Computed values

We ran HSE on an interstitial H atom in cubic yttrium oxide in No. 206 (charge 0, spin 1/2, about C3 symmetry, nucleus: Y with 6 O at 2.25 to 2.32 Å, 4.14 Å from the atom with the most spin, mean of 3 alike) (remark: this charge is never the stable one; the isotropic part lacks core polarization) and found that its ⁸⁹Y isotropic hyperfine coupling constant is -0.18 MHz and its anisotropic ⁸⁹Y hyperfine parameter b (A∥ = a + 2b) is -0.17 MHz.